DFT results

formula; symmetry; system; observed; functional; remark; computed bandgap [eV]
Sn₂TiS₃Se₃; P3m1; -; -; r2SCAN0; doubtful; 1.92
LaLi₅F₈; I4̄m2; -; -; r2SCANh+SOC; -; 9.29
Sc₃InO₄Cl₂Br₂; Fmm2; -; -; HSE06+D3(BJ); -; 4.02
In₂PbGeTe₂; Cm; ε_biax = +3% in the (001) plane; -; HSE06; -; 0.00
Ti₃GeO₈; C2/m; -; -; DD-r2SCANH; -; 3.27
Cs₄SiGeS₆; Cm; under 4 GPa; -; DD-r2SCANH; -; 4.80
BeCdO₂; I4̄2d; under 3 GPa; -; HSE06; -; 2.97
KIF₂; P6₃/mmc; ε_biax = -3% in the (101̄0) plane; -; HSEsol; -; 2.88
InS (indium monosulfide); Pnnm; ε_biax = +1% in the (001) plane; unstrained InS (orthorhombic, Pnnm): band gap 1.9 eV; r²SCAN; -; 1.76
TiVS₃Se; Cm; -; -; HSE06; -; 0.00
V₂Ir₃; Immm; under 12 GPa; -; HSE06; -; 0.00
PbWO4; Cmcm; -; PbWO4 (scheelite, I41/a): band gap 3.9 eV; DSH; -; 2.60
Cu₂MgSiSe₂Te₂; C2; -; -; B3PW91; -; 2.09
InGaAlN₃; P3m1; ε_[0001] = +1%, uniaxial; -; r2SCANh; -; 1.78
In₄P₂AsSb; P3m1; ε_biax = -2% in the (0001) plane; -; MS2; -; 0.00
BaLaNaS₃; Cmcm; -; -; mBJ; -; 3.12
W₃Rh; Immm; -; -; HSE06; -; 0.00
Cd₃HgSTe₃; P3m1; -; -; LC-ωPBE; -; 5.06
GaSb3As4; P-3m1; on the lattice of GaAl3As4; -; HSE12s; -; 0.00
C (carbon); Fd3̄m; -; band gap 5.5 eV (diamond, 300 K); HSE06; -; 5.38
MnNbAl; P63/mmc; -; -; HSEsol; -; 0.00
InAlSb2; P-4m2; +2% biaxial strain in the (001) plane, other dimensions held; -; LDA; doubtful: the gap is so narrow that the bands may be crossed or inverted; 0.03
K₂Na₂OSe; P4mm; -; -; TM; -; 1.84
Sc₂InAlN₄; R3m; -; -; mTASK; -; 1.97